Simulation summary

With DFT (PBEsol), we obtain for La4GeAsTe2 [P2/m] (+1% biaxial strain in the (010) plane) an electronic DOS in a window of about ±0.2 eV centered on the Fermi energy of 0.341 states/eV per atom, a ΔE vs. the undeformed cell of 2.195 meV atom⁻¹ and a mean biaxial stress (tension positive) of 1.128 GPa.

With r2SCAN+D3(BJ)-ATM, we obtain for YPdAl$_5$ [No. 123] an electronic DOS in a window of about ±0.2 eV centered on the Fermi energy of 0.284 states/eV per atom.

Calculations on LaNi$_4$Al$_2$ [No. 139] with r2SCAN meta-GGA yield an electronic DOS in a window of about ±0.2 eV centered on the Fermi energy of 0.599 states/eV per atom.

Calculations on Zr$_2$Mn$_3$Ga [No. 166] (pressure: 5 GPa) with HSE06 hybrid DFT yield an electronic DOS in a window of about ±0.2 eV centered on the Fermi energy of 0.485 states/eV per atom.

Calculations on VNbWRu$_3$ [No. 99] (+0.8% biaxial strain parallel to (001)) with DFT (PBEsol) yield an electronic DOS in a window of about ±0.2 eV centered on the Fermi energy of 0.966 states/eV per atom, a ΔE vs. the undeformed cell of 1.619 meV atom⁻¹ and a mean biaxial stress (tension positive) of 2.591 GPa.

Calculations on CoPd$_3$Ni$_4$ [No. 123] with r2SCAN meta-GGA yield an electronic DOS in a window of about ±0.2 eV centered on the Fermi energy of 1.153 states/eV per atom, a degree of spin polarisation around E$_F$ of -73.64 % and a maximum spin magnetic moment on a single atom of 2.028 μ_B.

Calculations on ZrAgGe [No. 129] (fixed ZrCuGe cell) with r2SCAN meta-GGA yield an electronic DOS in a window of about ±0.2 eV centered on the Fermi energy of 0.352 states/eV per atom.

Calculations on Y$_3$Ir [No. 63] (pressure: 6 GPa) with TM yield an electronic DOS in a window of about ±0.2 eV centered on the Fermi energy of 1.058 states/eV per atom.

Calculations on LaCuGe [No. 187] (+1.5% biaxial strain parallel to (0001)) with WC yield an electronic DOS in a window of about ±0.2 eV centered on the Fermi energy of 0.653 states/eV per atom, a mean carrier speed at the Fermi energy of 2.618 10⁵ m/s, a ΔE vs. the undeformed cell of 5.434 meV atom⁻¹ and a mean biaxial stress (tension positive) of 2.584 GPa.

Calculations on CoGa2S4 [P-3m1] with DFT-LDA yield an electronic DOS in a window of about ±0.2 eV centered on the Fermi energy of 0.255 states/eV per atom, a degree of spin polarisation around E$_F$ of 97.16 % and a maximum spin magnetic moment on a single atom of 0.842 μ_B.

With vdW-DF-cx, we obtain for VHg [Pm-3m] (remark: not the ground state) an electronic DOS in a window of about ±0.2 eV centered on the Fermi energy of 1.519 states/eV per atom, a mean carrier speed at the Fermi energy of 2.686 10⁵ m/s, a degree of spin polarisation around E$_F$ of 30.46 % and a maximum spin magnetic moment on a single atom of 2.118 μ_B.

With WC, we obtain for VPd7 [I4/mmm] an electronic DOS in a window of about ±0.2 eV centered on the Fermi energy of 0.936 states/eV per atom.

Calculations on ZrVS2Se2 [P-3m1] (+2% biaxial strain in the (0001) plane) with r2SCAN+rVV10 yield an electronic DOS in a window of about ±0.2 eV centered on the Fermi energy of 0.325 states/eV per atom, a degree of spin polarisation around E$_F$ of 81.31 % and a maximum spin magnetic moment on a single atom of 1.413 μ_B.

With HSE06 hybrid DFT, we obtain for Ag$_8$Pb [No. 139] (remark: doubtful) an electronic DOS in a window of about ±0.2 eV centered on the Fermi energy of 0.196 states/eV per atom.

Calculations on Fe$_4$CoPd$_3$ [No. 123] with DFT (PBEsol) yield an electronic DOS in a window of about ±0.2 eV centered on the Fermi energy of 0.777 states/eV per atom, a degree of spin polarisation around E$_F$ of -63.47 % and a maximum spin magnetic moment on a single atom of 2.962 μ_B.

Calculations on WTiSi$_3$C$_5$ [No. 156] with LAK yield an electronic DOS in a window of about ±0.2 eV centered on the Fermi energy of 0.303 states/eV per atom.